First-principles data

r2SCAN predicts that TiN on 2.2 nm HfO2 and 0.7 nm SiO2, cap plane with 3 Sc, second plane with 2 O has a threshold voltage Vth of -0.281 V, a log10 of the gate leakage current density of -2.98 A/cm², a channel charge Qch/q of 14.9 10¹²/cm² and a metal gate EWF of 3.93 eV.